Calculated properties

[G0W0@r2SCAN] MgSn₂Br₄Cl₂ (C2/m, no. 12): calculated target G0W0 bandgap for the scissors-shifted spectrum = 4.05 eV, calculated G₀W₀ quasiparticle band gap = 4.05 eV